crystal; symmetry; system; theory; remark; A_iso(¹¹⁵In) [MHz]; ¹¹⁵In anisotropic HF coupling A_aniso (A∥ = A_iso + 2A_aniso) [MHz]
bixbyite indium oxide; Ia3̄; V(In) center, charge 0, spin 1/2, on the In site with 6 O at a mean 2.19 Å, about C2 symmetry, nucleus: In with 6 O at 2.07 to 2.28 Å, 4.43 Å from the atom with the most spin, mean of 2 alike; r²SCAN on HSE06 geometries; the isotropic part lacks core polarization; -3.79; 0.15
IGZO; P2/m; Re(Ga) center, Ga and Zn ordered in rows, charge +3, spin 1/2, about Cs symmetry, nucleus: In with 6 O at 2.11 to 2.36 Å, 3.72 Å from the atom with the most spin, mean of 2 alike; DD-PBE0 on HSE06 geometries; the isotropic part lacks core polarization; 11.0; 1.20